| formula | symmetry | case | functional | remark | result |
|---|---|---|---|---|---|
| equiatomic iron-cobalt | Pm-3m, No. 221 | stretched along [100], otherwise unconstrained | GGA-PBEsol | - | Cauchy stress at 12.5% tensile strain 10.3 GPa; Cauchy stress at 13.1% tensile strain 10.2 GPa; Cauchy stress at 13.8% tensile strain 9.89 GPa; Cauchy stress at 15% tensile strain 8.98 GPa |
| Al(CH3)3* → Al(CH3)2* + CH3* on the (110) face of NiAl, Al/Ni-terminated, with 3.2 PF3 nm⁻² preadsorbed | - | cell cross-section 0.94 nm^2 | RPBE//rev-vdW-DF2 | it may split as it lands; the reactant is unbound in this method, so this means little | reaction barrier measured from the adsorbed reactant 0.12 eV |
| lone Sn ad-atom on Au(111) | - | - | transition-state theory on RPBE with r²SCAN+rVV10's prefactor | the same calculation in r2SCAN+rVV10 missed its lab check on barriers | surface-diffusion hop rate per path, lowest-barrier direction, 25 °C 5.7e+10 s⁻¹ |
| (V_N + H) complex near the h-BN/monolayer-WSe2 interface | - | 1.9 Å into the h-BN from interface 1 | HSE06+D3(BJ) | one site in one model; shallow levels aren't counted; includes a wider rearrangement of the stack; its depth differs with its charge | thermodynamically stable charge state over the entire 1L-WSe2 band gap 0.00 e |
| V_N defect in the interface region of a-Al2O3 on a-Si3N4 | - | interface 2, depth 3.1 Å into a-Si3N4, 3 silicon neighbors | HSE | one site in one model; one charge is only metastable; the glass itself may hold the carrier; the carrier is trapped on other atoms nearby; not converged with the cell's size; this method missed its lab check | vertical trap level ET − EV(a-Si3N4) for charge +2 → +1 1.20 eV; relaxation energy after the vertical transition from charge +2 to +1 1.26 eV; ΔQ between the relaxed geometries of charge states +2 and +1 2.1 amu^½ Å |
| Ti2CN | I41/amd | O trapped at a vacancy of Ti, O next to 5 Ti, host C displaced off the lattice sites | PBEsol on rescaled r²SCAN geometries | not checked against measurements; the lowest interstitial has a host atom off its site, which may take a high barrier to reach; in the undisturbed crystal it would dissolve less, bind to vacancies much more strongly and perhaps move faster | vacancy trapping energy of interstitial oxygen neglecting zero-point energy (positive when trapping is favorable) 4.28 eV; energy released when the vacancy captures an interstitial O atom (positive if exothermic, with r²SCAN zero-point correction) 4.28 eV |
| Ge(110), with one H on each top Ge atom | - | etch step (*Ge)(*GeH)GeF2 + H2O(g) → (*Ge)GeF2(OH) + *GeH2 (H2O breaking the Ge-Ge chain bond; once the site has reacted with 1 HF), 1.36 nm² cell | HSE06-D3(BJ)//r²SCAN+rVV10 with a ωB97M-V cluster correction | r2SCAN+rVV10 missed its lab check on barriers | E(TS) − E(adsorbed reactants) 1.74 eV; ΔETS vs. isolated reactants 1.44 eV; activation energy of the reverse reaction 1.10 eV |
| amorphous In-Zn oxide (In:Zn = 1:2) | - | In atom (bonded to 5 O; 3.12 Å from the defect) at interstitial H (charge -1; as a hydroxyl; nearest metals Zn at 2.5 Å, Zn at 2.5 Å, In at 2.7 Å, In at 2.9 Å and Zn at 3.0 Å) | HSE06 on r²SCAN geometries | such values missed their lab check, which had only other elements; a learned potential made the glass; it may ionize in a larger cell; metals trap two of the electrons, and in HSE06 such forms are almost never as stable as charge +1; includes a lasting rearrangement of the glass | C_Q(¹¹⁵In) -118 MHz |
| cubic strontium titanate | - | Cd_Sr | r²SCAN | - | Bader charge of the Cd atom in charge state +2 1.38 e; Bader charge of the Cd atom in charge state 0 1.36 e |
| HfZrO4 | Pc | Al on Hf's site next to Ta on Hf's site, polar orthorhombic phase, Hf and Zr in alternate (001) planes, charge +1, spin 1/2, about C1 symmetry, nucleus: O with 1 Al at 1.95 Å, 1 Zr at 2.37 Å and 1 Hf at 2.47 Å, with the most spin | r²SCAN on HSE06 geometries | - | quadrupolar coupling constant χ of oxygen-17 -11.4 MHz; integrated spin magnetization in the atom's Voronoi volume 0.719 electrons |
| alpha-cristobalite SiO2(101) with mixed OSiMe3/OH termination (2.4 and 2.4 groups/nm², respectively) | - | band of the antisymmetric Si-O stretch of O bonded to two Si (one mode per cell) at the reacting site after the step O-H* + SiMe3(NMe2) → O-SiMe3* + HNMe2, supercell cross-section 1.6 nm² | GGA-PBEsol | not checked against measurements; one of several forms of this termination; the product may have lower forms | IR intensity per cell from the dynamic dipole normal to the surface 160 km/mol |
| bare Al(111) surface | - | surface Al atom (bonded to 6 Al, and to Cl of the adsorbate; 0.3 Å above the adsorbate-free surface's top heavy atom) beside the adsorbed product of the step TaCl5 → TaCl4* + Cl*, surface concentration Γ = 0.91 nm⁻² | r²SCAN ΔSCF on r²SCAN+rVV10 geometries | its lab check passed, but had no case like this; the product may have lower forms | Al 2p3/2 BE (vs. EF, one-point calibration to experiment) 73.04 eV; Al 2p3/2 binding energy shift relative to the substrate peak 0.39 eV; Al 2p3/2 CLS in the initial-state approximation, relative to the substrate peak 0.29 eV; final-state contribution to the Al 2p3/2 core-level shift relative to the substrate peak 0.10 eV |
| aqueous etch step in which HF2⁻ breaks the Si-N bond of Si(NH2)2-NH in silicon nitride modeled as the ring cluster Si(NH2)2NH(SiH2NH)3 | - | microsolvated by 3 extra waters, 1 mol/L etchant, associative route, not the most favorable path found | ωB97M-V/SMD//B3LYP-D4 | this method missed its lab check; ωB97M-V's Si-N barriers are far below those from measured etch rates | overall free-energy barrier ΔG‡ (25 °C, largest climb from the reactants or any earlier minimum) 65.8 kJ/mol |
| clean α-Al2O3(0001) | - | reaction Al* + B(CH3)3(g) → [1 B in Al's place]* + Al(CH3)3(g) at a top Al atom (originally bonded to 3 O), 1.37 nm^2 surface supercell | RPBE//r²SCAN+rVV10 | not checked against measurements | reaction energy for the conversion step 0.37 eV |
| hydroxylated m-ZrO2(001) at a bridging OH coverage of 7.5 nm⁻² | - | surface Zr atom (bonded to 6 O, and to Cl of the adsorbate; 1.1 Å below the adsorbate-free surface's top heavy atom) beside reacted SiMe3Cl (split into C3H9Si (on O) and Cl (on Zr)), surface concentration Γ = 0.93 nm⁻² | PBEsol ΔSCF on r²SCAN+rVV10 geometries | its lab check passed, but had no case like this; other products may be lower; less sure for a transition metal in a compound | Zr 3d5/2 binding energy shift relative to the substrate peak -0.11 eV |
| Ru(0001) surface with a 1/4 ML p(2×2) oxygen adlayer in hcp hollow sites | - | C atom (in a molecule with no bond to the surface; bonded to 3 H and Si; 3.2 Å above the adsorbate-free surface's top heavy atom; one of 2 alike) of intact adsorbed SiMe3(OMe), surface concentration Γ = 0.99 nm⁻² | RPBE ΔSCF on r²SCAN+rVV10 geometries | not checked against measurements; the hole is probably overscreened in this small cell | core-level C 1s binding-energy shift (relative to C bonded to 3 H and Si in gaseous SiMe3(OMe), after adding the adsorbate-free surface's work function) -0.13 eV |
| wurtzite gallium nitride | - | Cd_Ga-Sc_Ga pair, charge 0, spin 1/2, about Cs symmetry, nucleus: Ga with 4 N at 1.89 to 1.96 Å, 3.92 Å from the atom with the most spin, mean of 2 alike | HSE | the isotropic part lacks core polarization | ⁶⁹Ga principal hyperfine coupling constant (smallest in magnitude) -10.7 MHz; middle principal value of A(⁶⁹Ga) by magnitude -11.0 MHz; ⁶⁹Ga A-tensor eigenvalue of largest magnitude -11.5 MHz |
| amorphous indium gallium zinc oxide with an atomic ratio of In:Ga:Zn = 1:3:6 | - | O atom (neighbours Ga at 1.85 Å (which has 4 O), Zn at 1.90 Å (4 O), Zn at 1.91 Å (4 O)), pristine structure from quench run 6, 1 eV line broadening, absolute energy scale set by the measured peak of ZnO | r²SCAN with a full core hole | such values missed their lab check; a learned potential made the glass | O K-edge absorption onset at a cross section of 0.25 Mb 532.12 eV; centroid energy of the O K-edge absorption spectrum between 528 and 548 eV 538.66 eV; E_peak (O K-edge XAS, peak 1 of 2) 536.9 eV; hν at the 2nd of 2 O K-edge absorption maxima 546.8 eV |
| hydroxylated h-La2O3(0001) with 10.0 OH nm⁻² | - | Xe atom (no bond to the surface) of reacted XeF2 (split into Xe (with no bond to the surface) and 2 × F (on La)), surface concentration Γ = 0.83 nm⁻² | r²SCAN on r²SCAN+rVV10 geometries | one of several forms of this termination; the surface is metastable, as it has a lower form; other products may be lower; a little less sure, as it converged slowly | QTAIM charge of Xe in the presence of the core hole, including the hole's charge 0.96 e; change in adsorbate Bader electron population from the ground state to the core-hole state (overestimates electron transfer) 0.08 |
| bare (0001) β-Si3N4 | - | C atom (bonded to H and 2 C, and to N of the surface) of intact adsorbed RuCp2, surface concentration Γ = 0.67 nm⁻² | r²SCAN+rVV10 | the surface is metastable, as it has a lower form; partly dissociated, with a bond stretched by over 18% | r(C-C) 1.56 Å; height along the surface normal, measured from the adsorbate-free slab's topmost heavy atom 1.1 Å |
| amorphous indium gallium zinc oxide with an atomic ratio of In:Ga:Zn = 3:1:1 | - | In atom (bonded to 5 O; 2.74 Å from the defect) at interstitial H (charge +1; as a hydroxyl; nearest metals In at 2.5 Å, Ga at 2.6 Å, Zn at 2.6 Å, In at 2.6 Å and In at 2.7 Å) | r²SCAN | not checked against measurements; a learned potential made the glass; without the cell's charged background, about 0.2 eV higher per unit of positive charge; with the core hole its sign may differ | ΔEB(In 1s, initial state) with respect to the pristine-film In average 0.14 eV; initial-state ΔBE(In 1s) vs. the same atom without the defect 0.19 eV |
| amorphous Ga-Zn oxide (Ga:Zn = 1:2) | - | O atom (neighbours Ga at 1.82 Å (which has 3 O), Zn at 1.97 Å (5 O), Zn at 2.04 Å (4 O); 2.98 Å from the defect) at an O vacancy holding one H (charge 0; as H on metal; the missing O was bonded to 1 Ga and 2 Zn; nearest metals Zn at 1.2 Å, Ga at 1.7 Å, Zn at 2.5 Å, Zn at 3.3 Å and Ga at 3.4 Å) | LAK on r²SCAN geometries | not checked against measurements; a learned potential made the glass; it may ionize in a larger cell; this form is never the stable one in HSE06 | contact hyperfine parameter for O-17 -55.8 MHz; principal ¹⁷O hyperfine coupling constant of smallest magnitude -44.2 MHz; ¹⁷O HFC tensor principal value of intermediate magnitude -44.6 MHz; largest-magnitude principal component of the oxygen-17 hyperfine interaction -78.8 MHz |
| reaction CH3* → CH2* + H* on Si-terminated TaSi2(10-12) precovered with 7.9 CH3 per nm² | - | cell cross-section 1.53 nm^2 | optB88-vdW//rev-vdW-DF2 | the same calculation in rev-vdW-DF2 missed its lab check on clean surfaces' barriers; the layer has a lower arrangement that the search missed; the surface itself rearranges; the layer rearranges into a higher form than its reference, and a lower one may exist | change in apparent activation energy relative to the clean surface, both measured from the gas phase 0.60 eV |
| C | Fd-3m | Pd on C's site, net spin 0 μB at charge +2 and 1 μB at charge +1 | DD-r²SCAN | - | mass-weighted atomic displacement between the relaxed +2 and +1 charge states 1.34 amu^½ Å; largest atomic displacement between the +2 and +1 charge states 0.12 Å |